rev-vdW-DF2 gives the reaction AlFI* → AlI* + F* on Al-terminated NiAl(100) a Al-F distance in the transition state (breaking bond) of 3.53 Å, a magnitude of the transition state's imaginary frequency (rigid slab) of 81 cm-1 and a zero-point correction to the forward barrier of -0.02 eV.

rev-vdW-DF2 predicts that dissociation of adsorbed Al(CH3)2ClF into Al(CH3)2Cl* and F* on Al-terminated ZrAl3(110) (D0₂₃ structure) has a Al-F distance in the transition state (breaking bond) of 2.35 Å, a magnitude of the transition state's imaginary frequency (rigid slab) of 89 cm-1, a net Bader charge on the adsorbate in the transition state of -1.15 e and a zero-point correction to the forward barrier of -0.03 eV.